* CuGaS2 doped to 10^15 cm⁻³ with beryllium and prepared at a growth temperature of 950 °C, a copper share of 1 and an anion share of 1: VASP (PBEsol) log10 of the compensating charge concentration in cm⁻³ 18.15, log10 dopant solubility [cm^-3] 20.73, dopant supersaturation -1.41 eV
* BaRaH4 (Pmc2_1), element: H, temperature: 600, vacancies: 2: PET-MAD corrected by rev-vdW-DF2, by classical dynamics (remark: the mean slope of a curved Arrhenius plot) Ea for H diffusion (2% H-site vacancies, DFT-corrected MLIP-MD) 0.36 eV